Calculated properties

We ran HSE06 hybrid DFT on the (11-20) surface of HfV3C4 in R-3m (6.0 Å film) and found that its calculated VBM–CBM gap is 0.00 eV.
We ran HSE06 hybrid DFT on the neutral aluminum vacancy in AlMg3Ba2 in R-3m (24-atom supercell, elemental reference states) (remark: doubtful: it includes the strain energy of another functional's geometry) and found that its energy of formation is 0.84 eV.
When Cu substituting for Ag in Mg13Ag2 in P-1 (1 in 6) is calculated with GGA-PBEsol, the energy of substitution is 0.49 eV.
When neutral interstitial copper in chromium pentafluoride in C2/c (36-atom simulation cell) is calculated with r²SCAN+rVV10 (remark: doubtful: the moment doesn't fit the electron count, so bands are partly filled on this k-mesh), the net μ_spin per cell is 10.2 μ_B and the maximum spin magnetic moment on a single atom is 1.548 μ_B.
When the (110) surface of Y4ScAg5 in P4/mmm (7.4 Å film) is calculated with GGA-PBEsol, the specific surface energy is 1.16 J m-2.
When a (100) slab of PtCuSrGe2 in I-4m2 (d_slab = 12.9 Å) is calculated with optB86b-vdW, the DOS within ~0.2 eV of E_F is 0.464 states/eV per atom.
We ran HSE06 hybrid DFT on a neutral La-on-Ti antisite in SrLaTi2O6 in I-42m (40-atom cell, from the pure elements) (remark: doubtful: it includes the strain energy of another functional's geometry) and found that its energy of formation is 2.33 eV.
When Ag5Te2Se in C2/c is calculated with GGA-PBEsol, the DOS within ~0.4 eV of E_F is 0.339 states/eV per atom.